| formula | space group | system | functional | remark | result |
|---|---|---|---|---|---|
| Cl6 Ga1 Ti1 | R3 | two-dimensional (2D) nanosheet, 2-layer | DFT-LDA | - | E_vac − E_CBM 5.43 eV |
| Bi2 In1 Sb1 Te6 | Cm | - | DFT-LDA | doubtful: it includes the strain energy of another functional's geometry | E_f -0.18 eV per atom |
| ordered Na2Mg0.5Cd0.5Cl4 | P2/m | - | DFT (PBEsol) | - | ε(0) 7.7 |
| Ge1 Hf1 Sc1 Si1 | Pmn21 | - | DFT (PBEsol) | - | volume per atom 17.6 Å³/atom |